Computed values

crystal & symmetry & case & theory & relative change in the (001) interplanar spacing [%] \\
\hline
alpha-Ta₅Si₃ & I4/mcm, no. 140 & +0.5% (001) biaxial strain & LDA & -0.386 \\